Relaxed structures from a DFT study of Rh(PF3) adsorbed on Al/Rh-terminated RhAl(110) precovered with 7.9 P per nm²

They can include metastable forms and reference structures, such as a clean host or a free molecule. Learned potentials proposed many of the starting structures, and made any amorphous part.

A slab (Al32F3P9Rh33), relaxed in rev-vdW-DF2 with the first 32 atoms held:
77
Lattice="10.3569 0 0 -3.4523 9.7646 0 0 0 25" pbc="T T F"
Rh 0.863 1.221 6
Al 3.452 1.221 6
Rh 6.042 1.221 6
Al 8.631 1.221 6
Al 0 3.662 6
Rh 2.589 3.662 6
Al 5.178 3.662 6
Rh 7.768 3.662 6
Rh -0.863 6.103 6
Al 1.726 6.103 6
Rh 4.315 6.103 6
Al 6.905 6.103 6
Al -1.726 8.544 6
Rh 0.863 8.544 6
Al 3.452 8.544 6
Rh 6.042 8.544 6
Al 0 0 8.114
Rh 2.589 0 8.114
Al 5.178 0 8.114
Rh 7.768 0 8.114
Rh -0.863 2.441 8.114
Al 1.726 2.441 8.114
Rh 4.315 2.441 8.114
Al 6.905 2.441 8.114
Al -1.726 4.882 8.114
Rh 0.863 4.882 8.114
Al 3.452 4.882 8.114
Rh 6.042 4.882 8.114
Rh -2.589 7.324 8.114
Al 0 7.324 8.114
Rh 2.589 7.324 8.114
Al 5.179 7.324 8.114
Rh 0.857 1.216 10.182
Al 3.452 1.209 10.222
Rh 6.038 1.23 10.232
Al 8.616 1.231 10.241
Rh 2.583 3.661 10.189
Al 5.187 3.655 10.242
Rh 7.758 3.661 10.231
Rh -0.861 6.103 10.213
Al 1.719 6.108 10.238
Rh 4.314 6.109 10.189
Al 6.916 6.107 10.22
Rh 0.864 8.543 10.213
Rh 6.043 8.551 10.181
Al -0.018 3.663 10.252
Al -1.717 8.538 10.258
Al 3.444 8.56 10.252
Rh 2.648 0.02 12.321
Rh 7.754 0.058 12.318
Rh 4.266 2.429 12.297
Rh 9.435 2.434 12.318
Al 1.655 2.456 12.298
Rh 0.84 4.935 12.326
Al 3.437 4.893 12.303
Rh 6.037 4.933 12.292
Rh 2.531 7.327 12.326
Rh 7.769 7.261 12.32
Al 5.141 7.386 12.297
Al -3.418 9.74 12.311
Al 5.203 0.003 12.452
Al 8.636 4.858 12.451
Al -0.037 7.35 12.461
Al 6.877 2.463 12.672
P 2.017 0.92 14.444
P -0.212 1.558 14.429
P 3.313 2.821 14.444
P 5.346 5.696 14.437
P 6.709 7.551 14.442
P 5.364 9.442 14.427
P 1.858 4.629 14.469
P 3.157 6.465 14.468
Rh 5.532 3.413 14.603
P 6.523 2.793 16.453
F 6.71 1.257 16.795
F 8.009 3.257 16.752
F 5.887 3.238 17.831

A slab (Al32F3P9Rh33), relaxed in rev-vdW-DF2 with the first 32 atoms held:
77
Lattice="10.3569 0 0 -3.4523 9.7646 0 0 0 25" pbc="T T F"
Rh 0.863 1.221 6
Al 3.452 1.221 6
Rh 6.042 1.221 6
Al 8.631 1.221 6
Al 0 3.662 6
Rh 2.589 3.662 6
Al 5.178 3.662 6
Rh 7.768 3.662 6
Rh -0.863 6.103 6
Al 1.726 6.103 6
Rh 4.315 6.103 6
Al 6.905 6.103 6
Al -1.726 8.544 6
Rh 0.863 8.544 6
Al 3.452 8.544 6
Rh 6.042 8.544 6
Al 0 0 8.114
Rh 2.589 0 8.114
Al 5.178 0 8.114
Rh 7.768 0 8.114
Rh -0.863 2.441 8.114
Al 1.726 2.441 8.114
Rh 4.315 2.441 8.114
Al 6.905 2.441 8.114
Al -1.726 4.882 8.114
Rh 0.863 4.882 8.114
Al 3.452 4.882 8.114
Rh 6.042 4.882 8.114
Rh -2.589 7.324 8.114
Al 0 7.324 8.114
Rh 2.589 7.324 8.114
Al 5.179 7.324 8.114
Rh 0.866 1.216 10.187
Al 3.445 1.201 10.248
Rh 6.033 1.225 10.216
Al 8.624 1.235 10.23
Al 5.181 3.647 10.226
Rh 2.593 3.664 10.188
Rh 7.778 3.656 10.22
Rh -0.859 6.1 10.232
Al 1.721 6.107 10.244
Rh 4.306 6.114 10.194
Al 6.921 6.109 10.213
Al -1.721 8.534 10.249
Rh 0.855 8.544 10.216
Rh 6.037 8.536 10.199
Al 3.444 8.56 10.237
Al 0.007 3.678 10.259
Rh 6.055 4.857 12.247
Al -0.004 0.016 12.274
Rh 7.746 0.086 12.309
Al 1.728 2.443 12.322
Rh 4.299 2.405 12.306
Rh -0.86 2.46 12.31
Al 3.491 4.867 12.3
Rh 0.899 4.95 12.349
Rh -2.572 7.301 12.334
Al 5.159 7.31 12.338
Rh 2.569 7.362 12.317
Al -1.693 4.878 12.444
Rh -0.878 9.688 12.369
Al 1.715 9.763 12.425
Al 6.912 2.45 12.529
Al 0.007 7.319 12.456
P 5.67 3.765 14.387
P 2.148 4.767 14.434
P 3.479 6.57 14.365
P 6.96 8.16 14.379
P 5.338 9.758 14.395
P 1.632 0.135 14.531
P -0.106 1.7 14.485
P 3.561 2.955 14.542
Rh 5.8 6.128 14.669
P 5.721 6.04 16.872
F 4.618 5.134 17.545
F 6.963 5.552 17.716
F 5.42 7.372 17.664

A slab (Al32F3P9Rh33), relaxed in rev-vdW-DF2 with the first 32 atoms held:
77
Lattice="10.3569 0 0 -3.4523 9.7646 0 0 0 25" pbc="T T F"
Rh 0.863 1.221 6
Al 3.452 1.221 6
Rh 6.042 1.221 6
Al 8.631 1.221 6
Al 0 3.662 6
Rh 2.589 3.662 6
Al 5.178 3.662 6
Rh 7.768 3.662 6
Rh -0.863 6.103 6
Al 1.726 6.103 6
Rh 4.315 6.103 6
Al 6.905 6.103 6
Al -1.726 8.544 6
Rh 0.863 8.544 6
Al 3.452 8.544 6
Rh 6.042 8.544 6
Al 0 0 8.114
Rh 2.589 0 8.114
Al 5.178 0 8.114
Rh 7.768 0 8.114
Rh -0.863 2.441 8.114
Al 1.726 2.441 8.114
Rh 4.315 2.441 8.114
Al 6.905 2.441 8.114
Al -1.726 4.882 8.114
Rh 0.863 4.882 8.114
Al 3.452 4.882 8.114
Rh 6.042 4.882 8.114
Rh -2.589 7.324 8.114
Al 0 7.324 8.114
Rh 2.589 7.324 8.114
Al 5.179 7.324 8.114
Rh 0.861 1.224 10.188
Rh 6.038 1.218 10.222
Al 8.62 1.217 10.234
Al -0.007 3.667 10.244
Rh 2.586 3.662 10.188
Al 5.19 3.653 10.239
Rh 7.779 3.659 10.232
Rh -0.857 6.093 10.232
Al 1.726 6.114 10.233
Rh 4.32 6.103 10.173
Al 6.923 6.09 10.249
Al -1.714 8.537 10.239
Rh 0.864 8.548 10.222
Rh 6.043 8.539 10.173
Al 3.459 1.216 10.257
Al 3.446 8.549 10.254
Rh 7.756 0.014 12.335
Al 1.748 2.426 12.299
Rh 9.467 2.395 12.335
Rh 4.362 2.461 12.348
Rh 0.898 4.923 12.335
Al 3.506 4.897 12.255
Rh 6.076 4.861 12.314
Rh -2.557 7.298 12.314
Rh 2.572 7.33 12.335
Al 5.19 7.315 12.29
Rh -0.866 9.715 12.348
Al 6.909 9.709 12.255
Al 6.907 2.433 12.426
Al 0.009 7.324 12.426
Al 5.179 -0.001 12.455
Al -1.69 4.857 12.538
P 1.483 0.052 14.446
P -0.372 1.388 14.39
P 3.898 3.468 14.446
P 2.02 4.771 14.389
P 5.148 5.34 14.492
P 7.04 8.014 14.492
P 3.204 6.681 14.55
P 5.126 9.4 14.55
Rh 0.114 3.582 14.698
P 0.154 3.556 16.859
F 1.291 2.752 17.6
F 0.296 4.916 17.649
F 9.276 2.973 17.652

A slab (Al32P8Rh32), relaxed in rev-vdW-DF2 with the first 32 atoms held:
72
Lattice="10.3569 0 0 -3.4523 9.7646 0 0 0 25" pbc="T T F"
Rh 0.863 1.221 6
Al 3.452 1.221 6
Rh 6.042 1.221 6
Al 8.631 1.221 6
Al 0 3.662 6
Rh 2.589 3.662 6
Al 5.178 3.662 6
Rh 7.768 3.662 6
Rh -0.863 6.103 6
Al 1.726 6.103 6
Rh 4.315 6.103 6
Al 6.905 6.103 6
Al -1.726 8.544 6
Rh 0.863 8.544 6
Al 3.452 8.544 6
Rh 6.042 8.544 6
Al 0 0 8.114
Rh 2.589 0 8.114
Al 5.178 0 8.114
Rh 7.768 0 8.114
Rh -0.863 2.441 8.114
Al 1.726 2.441 8.114
Rh 4.315 2.441 8.114
Al 6.905 2.441 8.114
Al -1.726 4.882 8.114
Rh 0.863 4.882 8.114
Al 3.452 4.882 8.114
Rh 6.042 4.882 8.114
Rh -2.589 7.324 8.114
Al 0 7.324 8.114
Rh 2.589 7.324 8.114
Al 5.179 7.324 8.114
Rh 0.862 1.221 10.19
Al 3.455 1.218 10.235
Rh 6.041 1.223 10.215
Al 8.626 1.224 10.235
Rh 2.587 3.663 10.19
Rh 7.766 3.662 10.215
Rh -0.864 6.104 10.214
Al 1.721 6.107 10.236
Rh 4.314 6.104 10.189
Al 6.908 6.101 10.235
Rh 0.862 8.545 10.214
Rh 6.041 8.545 10.19
Al -0.01 3.669 10.255
Al 5.186 3.657 10.255
Al -1.719 8.539 10.255
Al 3.442 8.551 10.255
Rh 2.642 0.011 12.319
Rh 7.756 0.057 12.319
Rh 4.323 2.388 12.318
Rh 9.436 2.433 12.319
Al 1.686 2.47 12.309
Rh 0.851 4.939 12.32
Al 3.489 4.857 12.309
Rh 6.095 4.893 12.318
Rh 2.532 7.316 12.32
Rh 7.775 7.27 12.319
Al 5.138 7.352 12.309
Al -3.416 9.739 12.309
Al 6.874 2.463 12.457
Al -1.699 4.863 12.457
Al -0.031 7.346 12.458
Al 1.753 9.746 12.457
P 1.959 0.884 14.433
P -0.238 1.562 14.433
P 3.275 2.74 14.433
P 1.902 4.585 14.433
P 5.413 5.763 14.433
P 3.216 6.443 14.433
P 6.724 7.623 14.433
P 5.353 9.468 14.433
